r2SCAN predicts that Zr<sub>2</sub>CSb (space group #194) has a formation energy per atom of -0.91 eV per atom.